DFT (PBE) gives CdAgZr2 (No. 225) a magnetic moment of 0.13 μB/atom.